DFT results

Sc₂AlGaP₄ [#156] / MACE-MPA-0 (machine-learned potential) / shear modulus (Hill average) 20.95 GPa / Young's modulus (Hill average) 56.89 GPa / elastic constant C11 101.0 GPa / elastic constant C12 44.21 GPa / elastic constant C13 51.25 GPa / elastic constant C33 105.1 GPa
LaYSc₂O₆ [#8], (001) in-plane biaxial strain of -1% / DFT-LDA / longest distance from Sc to its first shell of neighbours 2.235 Å / strain normal to the (001) plane 1.249 %
TeMoO₆ [#99] / DFT-LDA / formation energy -1.44 eV per atom
CuInSn₂P₄ [#82] / SCAN / hole mass (harmonic mean over directions) 0.106 m_e
NaCrSe₂ [#12], at 3 GPa / mBJ (remark: not the ground state; doubtful) / electron effective mass 0.93 electron masses
Ta₂WNbSe₈ [#156] / DFT-LDA (remark: doubtful: it includes the strain energy of another functional's geometry) / formation energy -0.77 eV per atom
ScTi6Mo [P-6m2] / PET-OMAD-S (machine-learned potential) / bulk modulus 121 GPa
NbTiS₄ [#31] / r2SCAN meta-GGA / volume 19.5 Å³ per atom
Pb₂CGe [#156] / GGA-PBE / volume 26.4 Å³ per atom
Al₃PAs₂ [#156] / PET-OMAD-S (machine-learned potential) / formation energy -0.47 eV per atom
tantalum monocarbide (TaC) [#186], starting from P63mc structure 2 / RPBE / density of states within about 0.2 eV of the Fermi level 0.351 states/eV per atom
rutile VO2 [P42/mnm], spins alternating (101) planes / r2SCAN meta-GGA (remark: doubtful: it includes the strain energy of another functional's geometry) / energy relative to the ferromagnetic start 142.7 meV per V atom